{"formula": "NaAlO2", "sg": "Pna21", "xc": "r2SCAN+rVV10", "average volume per atom [Å³ per atom]": 12.2}